First-principles data

## BaY2TiO6 [Pnma]
r2SCAN results
theoretical band-gap energy: 3.79 eV

## Lu2Zr2O7 [Amm2]
r2SCAN results
theoretical band-gap energy: 3.72 eV

## MnFeAl2 [I-4m2]
r2SCAN results
theoretical band-gap energy: 0.00 eV

## Ca3La2As4 [Pnma], non-spin-polarized
r2SCAN results
theoretical band-gap energy: 0.79 eV

## VRuAs [P-62m]
PBEsol results
theoretical band-gap energy: 0.00 eV

## Bi3O2SeSCl [I4mm]
HSE06 results
theoretical band-gap energy: 1.32 eV

## KFe4N4 [Cmmm]
r2SCAN results
theoretical band-gap energy: 0.00 eV

## Nb7B2 [P4/m]
r2SCAN results
theoretical band-gap energy: 0.00 eV